Formula & Space group & System & Theory & Remark & Result & measured \\
\hline
Sc2Te3 & R-3m & sheet, 1 layer & PBE+D3(BJ) & - & computed energy gap 0.41 eV & - \\
zinc-blende magnesium selenide & #216 & - & rSCAN & - & computed energy gap 3.29 eV & band gap 4.05 eV (zinc blende, 300 K) \\
GeSi2N4 & #11 & O substitutional on N (site 2 of 4), substituted fraction x = 1/16 & optB88-vdW & doubtful: it includes the strain energy of another functional's geometry & ΔE_sub 0.85 eV & - \\
Ti4GaC2Bi & #187 & neutral vacancy on the Bi sublattice, periodic cell with 32 atoms & LDA & - & D(E) averaged from about 0.4 eV below to about 0.4 eV above E_F 0.497 states/eV per atom & - \\
Hf2CSi (1 0 0) surface & #31 & 6.4 Å slab & PBEsol & - & mean distance to the closest neighbouring atom 2.232 Å; vertical distance between the film's topmost and bottommost nuclei 5.730 Å; smallest interatomic separation 2.063 Å & - \\
Bi4Sb2Te6S3 & - & isolated sheet & vdW-DF-C09 & - & conduction band minimum below the vacuum level 4.61 eV & - \\
CuAlI4 & #12 & isolated sheet, 2L & PBE+D3(BJ) & - & E_vac − E_VBM 4.72 eV & - \\
ordered Cd0.5Hg0.5Se & #1 & neutral vacancy on the Se sublattice (site 6 of 6), 24-site supercell, all Δμ = 0 relative to the elemental phases & PBE & doubtful: it includes the strain energy of another functional's geometry & formation energy E_f 1.45 eV & - \\
ordered Mg0.5Zn0.5Te & #115 & Cd substitutional on Zn, substituted fraction x = 1/8 & PBEsol & - & a 4.422 Å; cell length c 6.339 Å; mean distance between the dopant and its 4 nearest neighbours 2.811 Å; relative change in volume per atom 1.264 % & - \\
LiZnPTe2Se2 & C2 & - & PET-OMAD-S (machine-learned potential) & - & maximum zone-centre vibrational frequency of the computational cell 403.8 1/cm; mixing enthalpy with respect to I-4 LiZnPTe4 and I-4 LiZnPSe4 2.273 meV/atom & - \\
hcp Ru & P63/mmc & (0001) surface, 6.4 Å film & PET-MAD-S 1.6 (machine-learned potential) & - & E_surf 2.83 J/m² & - \\
Ag2GaAlO4 & #164 & Si substitutional on Al, substituted fraction x = 1/4 & PBEsol & doubtful: it includes the strain energy of another functional's geometry & ΔE_sub 1.88 eV & - \\
ScBi2SbTe6 & - & isolated sheet & WC & doubtful & conduction band minimum below the vacuum level 4.03 eV & - \\
PbSiC2 & P3m1 & - & PBE & - & average volume per atom 14.3 Å^3/atom & - \\
PtCuAl3 & #156 & neutral vacancy on the Al sublattice (next to 6 Al, 3 Cu and 2 Pt), biaxially strained by +2% in the (0001) plane, supercell of 45 atoms, pure-element chemical potentials & PET-OMat-S (machine-learned potential) & - & formation energy E_f 1.66 eV & - \\
WMo2VS8 & #25 & - & GFN1-xTB (tight binding) & doubtful: it relaxed to a cell whose proportions differ from the given one's by over 8% & D(E) averaged from about 0.4 eV below to about 0.4 eV above E_F 0.446 states/eV per atom; VRH shear modulus G 23.77 GPa; aggregate Young's modulus Y (VRH) 61.78 GPa; VRH Poisson's ratio 0.299 & - \\
ordered Zr0.5Ti0.5N & #166 & neutral vacancy on the Zr sublattice, 32-site supercell, all Δμ = 0 relative to the elemental phases & PBE & doubtful: it includes the strain energy of another functional's geometry & formation energy E_f 2.53 eV & - \\
hcp Au & P63/mmc & (0001) surface, 21.9 Å film & PBE & doubtful & E_surf 0.62 J/m² & Au (Fm-3m): mean surface energy 1.4 J/m² (solid-vapor) \\
AgO & P42/mmc & (101) surface, 5.6 Å film & PBEsol & - & mean distance to the closest neighbouring atom 2.036 Å; vertical distance between the film's topmost and bottommost nuclei 3.872 Å; smallest interatomic separation 2.025 Å & - \\
D022 VNi3 (1 0 0) surface & - & 3.5 Å slab & PBE & - & E_surf 2.58 J/m² & - \\
ordered MoSe0.5Te1.5 & #164 & neutral O interstitial, periodic cell with 36 atoms & PBE & - & computed gap between the highest occupied and lowest unoccupied levels 0.131 eV & - \\
Ga2NP & #156 & S substitutional on P, substituted fraction x = 1/9 & revTPSS & - & D(E) averaged from about 0.4 eV below to about 0.4 eV above E_F 0.059 states/eV per atom & - \\
W2MoSi6 (0 0 1) surface & #69 & 13.6 Å slab & PBEsol & - & mean distance to the closest neighbouring atom 2.538 Å; vertical distance between the film's topmost and bottommost nuclei 11.37 Å; smallest interatomic separation 2.493 Å & - \\
HfTi2N3 & #139 & - & PBEsol & - & a 3.060 Å; cell length c 12.99 Å; density ρ 8.639 g/cc; mean distance to the closest neighbouring atom 2.088 Å; smallest interatomic separation 2.050 Å & - \\
rutile VO2 & P42/mnm & (100) surface, 6.9 Å film & PET-OMat-S (machine-learned potential) & - & E_surf 1.04 J/m² & - \\
HfZrTi2Si4 & #6 & - & revTPSS & - & D(E) averaged from about 0.4 eV below to about 0.4 eV above E_F 0.346 states/eV per atom & - \\
BaCdAsF (1 0 0) surface & #129 & 8.8 Å slab & rSCAN & doubtful: it includes the strain energy of another functional's geometry & E_surf 0.66 J/m² & - \\
TiNbN2 & I41/amd & (001) surface, 8.6 Å film & PBEsol & - & D(E) averaged from about 0.2 eV below to about 0.2 eV above E_F 0.458 states/eV per atom & - \\
Zr2W2C3 & #160 & vanadium substitutional on W (site 1 of 2), substituted fraction x = 1/8 & PBEsol & - & D(E) averaged from about 0.4 eV below to about 0.4 eV above E_F 0.392 states/eV per atom & - \\
TaNbAsP (0 1 0) surface & #44 & 6.8 Å slab & vdW-DF-cx & - & D(E) averaged from about 0.2 eV below to about 0.2 eV above E_F 0.597 states/eV per atom & - \\
SnSe2O6 & #14 & - & PBEsol & - & average bond length from Sn to its 6 closest atoms 2.064 Å & - \\
Sn2CGe (11-20) surface & #160 & 5.9 Å slab & LDA & - & E_vac − E_VBM 4.47 eV & - \\